First-principles data

Task: estimate the HSE result for Ti on Si's site in β-Si3N4 (P63/m) (net spin 1 μB at charge -1 and 2 μB at charge -2) (remark: such values missed their lab check).
Answer: Franck–Condon relaxation energy in charge state -1 after a vertical transition from charge state -2 0.77 eV, Huang–Rhys factor on the q = -1 potential energy surface, starting from the q = -2 structure 16, effective vibrational energy ħΩ of the charge -1 state along the -1/-2 configuration coordinate 41 meV, Franck–Condon relaxation energy in charge state -2 after a vertical transition from charge state -1 0.73 eV, Huang–Rhys factor on the q = -2 potential energy surface, starting from the q = -1 structure 15 and effective vibrational energy ħΩ of the charge -2 state along the -1/-2 configuration coordinate 40 meV